{"formula": "gas-phase reaction Zr(NiPr2)(OMe)3 → ZrH(OMe)3 + iPrN=CMe2", "xc": "transition-state theory on ωB97M(2)//PBE0-D3(BJ)", "remark": "not checked against measurements; the saddle lies below the separated products", "log10[k∞(300 °C)/s⁻¹]": -1.9, "log10[k∞(400 °C)/s⁻¹]": 0.3}